1. CrAs2Se6 [#146], +2.4% biaxial strain parallel to (0001): HSEsol net spin moment 0.22 μB per atom
2. Ir3Co2 [#139]: r2SCAN (remark: doubtful: two programs disagree under PBEsol) net spin moment 0.91 μB per atom
3. PSF3 [#31]: DD-r2SCANH computed band-gap energy 8.78 eV
4. WPt3S8 [#12]: rVV10 cell volume per atom 19.4 Å³/atom
5. GaB3N4 [#44], external pressure of 2 GPa: r2SCAN+D3(BJ) cell volume per atom 9.9 Å³/atom
6. Al6Se5S [P3m1], at 1.5 GPa: r2SCAN+D4 cell volume per atom 23.4 Å³/atom
7. La4Ag2PbGa [#166]: PBEsol cell volume per atom 27.4 Å³/atom
8. InBi [Fm-3m]: rSCAN mean density of states in a window of roughly ±0.2 eV centred on EF 0.633 states/eV per atom, ⟨vF⟩ 10.77 10⁵ m/s